Formula; Symmetry; System; Method; Remark; Net p spin on the atom (in its PAW sphere) [electrons]
corundum (Al2O3); -; carbon–magnesium complex (C_Al–Mg_Al), charge -1, spin 1/2, about C1 symmetry, nucleus: O with 1 C at 1.37 Å, 1 Mg at 2.01 Å and 2 Al at 2.08 to 2.12 Å, 1.37 Å from the atom with the most spin; DFT-HSE06; -; 0.035
HfO2; Pca21; W on Hf's site, charge -3, spin 1/2, about C1 symmetry, nucleus: O with 3 Hf at 2.03 to 2.15 Å, 3.11 Å from the atom with the most spin; DFT-HSE06; the electron may be partly the host's own; 0.015
cubic BN; F-43m; substitutional magnesium on the boron site, charge +1, spin 1, about C3v symmetry, nucleus: N with 3 B at 1.51 to 1.53 Å and 1 Mg at 1.85 Å, with the most spin, mean of 3 alike; DFT-HSE06; probably depends on the cell's size; 0.228
wurtzite GaN; P63mc; Mn on Ga's site next to Sc on Ga's site, charge +2, spin 1, about Cs symmetry, nucleus: N with 1 Mn at 1.80 Å and 3 Ga at 2.04 Å, 1.8 Å from the atom with the most spin, mean of 2 alike; DFT-HSE06; -; -0.064
sinoite (Si2N2O); -; substitutional chromium on the silicon site, charge 0, spin 1, about C1 symmetry, nucleus: N with 2 Si at 1.71 Å and 1 Cr at 1.83 Å, 1.83 Å from the atom with the most spin; DFT-HSE06; -; -0.005
monoclinic ZrO2; P21/c; N on O's site next to N on O's site, charge +3, spin 1/2, on the O site with 3 Zr at a mean 2.09 Å and the O site with 3 Zr at a mean 2.09 Å, about C1 symmetry, nucleus: O with 4 Zr at 2.05 to 2.34 Å, 3.64 Å from the atom with the most spin; DFT-HSE06; -; 0.008